RhCoCuAl3 (Amm2)
functional: GGA-PBEsol
density of states within about 0.2 eV of the Fermi energy: 0.513 states/eV per atom

Fr4RbBr5 (Immm), (100) slab, 10.2 Å slab
functional: r²SCAN
surface energy γ: 0.18 J m-2

Nb2Cu, slab model of the (001) surface, thickness ~9 Å, Zr replacing the outermost Nb atoms
functional: HISS
density of states within about 0.2 eV of the Fermi energy: 0.714 states/eV per atom

NbMo11Al4 (Amm2), Ga substituting for Al (next to 11 Mo and 1 Nb), 1/8 substitution
functional: r²SCAN
unit-cell parameter a: 4.965 Å
unit cell dimension b: 9.924 Å
unit cell dimension c: 9.923 Å
⟨d⟩ from the doped site to its 12 NNs: 2.775 Å
per-atom volume change ΔV/V0: -0.094 %